Computed values

crystal  space group  system  lab value  theory  remark  result
Ga2Ag2S3Se  P1  -  -  GGA-PBE  -  theoretical E_gap 0.75 eV
Fe3Ni2  C2/m  (110) surface, 7.5 Å film  -  GGA-PBEsol  -  mean NN distance 2.331 Å; height difference between the highest and lowest nuclei in the film 6.664 Å; minimum atomic pair distance r_min 2.278 Å
SnInAg6  P4/mmm  As dopant on a Sn site (As_Sn), +3% biaxial strain in the (001) plane, 1/4 doping  -  GGA-PBEsol  doubtful: it includes the strain energy of another functional's geometry  substitutional energy 0.34 eV
W3Mo  Cmmm  -  -  GGA-PBE  doubtful: it includes the strain energy of another functional's geometry  ΔEf 0.01 eV atom⁻¹
aluminum nitride (AlN)  -  (110)-oriented film, thickness of about 11 Å, with substitution of the outermost Al by B  -  HSE06 hybrid DFT  -  electron affinity (EA) 4.84 eV
BiSbTe3  R3m  atomically thin sheet, 2L  -  DFT-LDA  -  CBM effective mass 0.08 m_e
Al2CTe  R3m  neutral O interstitial, 64-atom cell, from the pure elements  -  r2SCAN meta-GGA  doubtful: it includes the strain energy of another functional's geometry  E_form -2.68 eV
copper(I) iodide (CuI)  P3m1  atomically thin sheet, 2L  bulk CuI (F-43m): band gap = 3.0 eV  HSE06 hybrid DFT  -  theoretical E_gap 3.17 eV